First-principles data

With PET-OMat-S+D3(BJ) (machine-learned potential), we obtain for rhombohedral InSbSe2Te [R3m, rhombohedral] an energy of formation of -0.31 eV per atom.